Interstitial H in FeCo4Al in C2/m was studied in r2SCAN, where its change in total cell magnetisation on addition of one hydrogen atom equals -0.65 μB and its decrease in total magnetic moment on adding one H atom equals 0.65 μB.

Within r2SCAN, the point defect Hᵢ in As₂Hf in Pnma is found to have a change in total cell magnetisation on addition of one hydrogen atom of 0.00 μB.

Within BEEF-vdW, the point defect Hᵢ in Al₂Au₂InSn in P-4m2 is found to have a change in total cell magnetisation on addition of one hydrogen atom of 0.00 μB.

The point defect Hᵢ in alpha-BW was studied in revTPSS, where its change in total cell magnetisation on addition of one hydrogen atom equals 0.00 μB.

Within r2SCAN, interstitial H in Lu2Mg7 in R3m is found to have a change in total cell magnetisation on addition of one hydrogen atom of 0.00 μB.

The point defect Hᵢ in InN₄Zr₄ in I4/mmm was studied in r2SCAN, where its change in total cell magnetisation on addition of one hydrogen atom equals 0.00 μB.

Within r2SCAN, the point defect Hᵢ in N₂₀Nb₁₁Sc in Pm is found to have a change in total cell magnetisation on addition of one hydrogen atom of 0.00 μB.

Within r2SCAN, the point defect Hᵢ in Ca₆Cu₂₂Li in Fm-3m is found to have a change in total cell magnetisation on addition of one hydrogen atom of 0.00 μB.

The point defect Hᵢ in Cu₂Er₅Pd₂ in I4/mmm was studied in r2SCAN (remark: 4f moments left out), where its change in total cell magnetisation on addition of one hydrogen atom equals 0.00 μB.

The point defect Hᵢ in Mg₂Y in Cmcm was studied in r2SCAN, where its change in total cell magnetisation on addition of one hydrogen atom equals -0.91 μB.

The point defect Hᵢ in Ni₈Pt in I4/mmm was studied in r2SCAN, where its change in total cell magnetisation on addition of one hydrogen atom equals -0.55 μB and its decrease in total magnetic moment on adding one H atom equals 0.55 μB.

The point defect Hᵢ in C₂TaZr in I4₁/amd was studied in r2SCAN, where its change in total cell magnetisation on addition of one hydrogen atom equals 0.00 μB.

The point defect Hᵢ in BiIn₄Te₃ in R-3m was studied in r²SCAN+rVV10, where its change in total cell magnetisation on addition of one hydrogen atom equals 0.00 μB.

The point defect Hᵢ in BiNb₆Te in Pm-3 was studied in revTPSS, where its change in total cell magnetisation on addition of one hydrogen atom equals 0.00 μB.

Interstitial H in Er4SbAs3 in Pm-3m was studied in r²SCAN+rVV10 (remark: 4f moments left out), where its change in total cell magnetisation on addition of one hydrogen atom equals 0.00 μB.

Within r2SCAN, the point defect Hᵢ in GeIrTa in P-62m is found to have a change in total cell magnetisation on addition of one hydrogen atom of -0.91 μB.

The point defect Hᵢ in Fe₃Si in Pm-3n was studied in r2SCAN, where its change in total cell magnetisation on addition of one hydrogen atom equals 0.04 μB and its decrease in total magnetic moment on adding one H atom equals -0.04 μB.

Within r2SCAN, the point defect Hᵢ in CaGa₄ in I4/mmm is found to have a change in total cell magnetisation on addition of one hydrogen atom of 0.00 μB.

Within r2SCAN, the point defect Hᵢ in Au₄In₆K in P-6m2 is found to have a change in total cell magnetisation on addition of one hydrogen atom of 0.00 μB.

The point defect Hᵢ in InPt₃Sn₅ in Imm2 was studied in BEEF-vdW, where its change in total cell magnetisation on addition of one hydrogen atom equals 0.00 μB.

Interstitial H in RuGe2 in C2/m was studied in r2SCAN, where its change in total cell magnetisation on addition of one hydrogen atom equals 0.00 μB.

Interstitial H in BaPd in P63/mmc was studied in r2SCAN, where its change in total cell magnetisation on addition of one hydrogen atom equals 1.12 μB.

Within r²SCAN+rVV10, interstitial H in Lu4SbAs3 in Pm-3m is found to have a change in total cell magnetisation on addition of one hydrogen atom of 0.00 μB.

Interstitial H in ScTi4N4 in I4/m was studied in r2SCAN, where its change in total cell magnetisation on addition of one hydrogen atom equals 0.00 μB.